Crystal & Symmetry & Case & Theory & Remark & Lowest Γ-point phonon frequency excluding acoustic modes (imaginary reported as negative) [cm-1] \\
\hline
ZrFeNiSi2 & I-4m2, tetragonal & - & r²SCAN & - & 165.7 \\
LiHgBr3 & C2/m, monoclinic & ε_biax = -1% in the (001) plane & rVV10 & - & 13.94 \\
HfGeSe4 & I41/a, tetragonal & - & SevenNet-l3i5 (machine-learned potential) & - & 41.25 \\
SrBiAsO6 & P312, trigonal & (0001) biaxial strain, ε_∥ = +2.4%, ε_⊥ = 0 & HSE06 & - & 106.6 \\
Mn2CoGe & F-43m & -2% biaxial strain in the (001) plane & GGA-PBEsol & - & 212.6 \\
Ruddlesden-Popper Sr3Fe2O6 & I4/mmm & +3% shear strain between [001] and [110] & r²SCAN & not the ground state & 85.71 \\
GePb2Si2C4Sn & P1 & +1% uniaxial strain along [001] & PET-MAD-S 1.6 (machine-learned potential) & - & 85.12 \\
In6P3AsSb2 & P3m1, trigonal & - & PET-OMat-S (machine-learned potential) & - & 23.44 \\
BaCuZnIn & R3m, rhombohedral & - & r²SCAN & - & 61.44 \\
BaAuIn3 & I4mm, tetragonal & ε_biax = +2% in the (110) plane & PET-MAD-S 1.6 (machine-learned potential) & - & 46.05 \\
TiCuAl3 & I4mm & - & HSE06 & - & 118.8 \\
Ba2LaZrO6 & C2/m, monoclinic & ε_[010] = -0.8%, uniaxial & r²SCAN & - & 67.44 \\
ScNiF6 & R-3 & at 3 GPa & GGA-PBEsol & doubtful & -47.40 \\
TaNi3 & Pm-3m, cubic & - & HSE06 & - & 129.5 \\
Mo2S2SeTe & Cm & -1% biaxial strain in the (100) plane & rVV10 & - & 105.2 \\
diyttrium triselenide & C2/m, monoclinic & ε_biax = -1.5% in the (001) plane & GGA-PBEsol & - & 75.89 \\